First-principles data

substrate-free ZrO<sub>2</sub> film 8 cation layers thick, cut parallel to the (100) plane of the tetragonal P42/nmc crystal, orientation given for a 3.6 × 3.6 × 5.2 Å bulk cell, each surface carrying 1 adsorbed NH<sub>3</sub> per 37 Å²; r2SCAN+rVV10 (remark: not checked against measurements; it may have no barrier to the lower form; only metastable); average bond distance in metal layer 1 counting inward from the surface (mean of top and bottom): 2.106 Å; average bond distance in metal layer 2 counting inward from the surface (mean of top and bottom): 2.167 Å; average bond distance in metal layer 3 counting inward from the surface (mean of top and bottom): 2.142 Å; average bond distance in metal layer 4 counting inward from the surface (mean of top and bottom): 2.152 Å
a free-standing (100) film of 6 cation layers cut from antipolar orthorhombic (Pbca) Hf0.5Zr0.5O2, indexed on a 10.0 × 5.2 × 5.1 Å cell, Hf and Zr in alternate planes, with 1 × (O replaced by 2 Cl) on each face per 27 Å² cell; r2SCAN+rVV10 (remark: not checked against measurements); average bond distance in metal layer 1 counting inward from the surface (mean of top and bottom): 2.210 Å; average bond distance in metal layer 2 counting inward from the surface (mean of top and bottom): 2.142 Å; average bond distance in metal layer 3 counting inward from the surface (mean of top and bottom): 2.141 Å